Simulation summary

Compound & Case & Theory & Remark & Total reaction energy per atom removed [eV] \\
\hline
fluorinated monoclinic HfO2(-111) surface at a F coverage of 18.3 nm⁻² & reaction Hf* + 4 F* + 4 SiCl4(g) → Hf vacancy + HfCl4(g) + 4 SiFCl3(g) at a top Hf atom (originally bonded to 6 F; already out on the surface, 6.3 Å from its lattice site), in a rebuilt form of the surface, 1.31 nm² cell & rev-vdW-DF2//r2SCAN+rVV10 & r2SCAN+rVV10 missed its lab check on which materials etch; the surface has many rebuilt forms, and lower ones may exist; the surface is metastable, as it has a lower form & 0.94 \\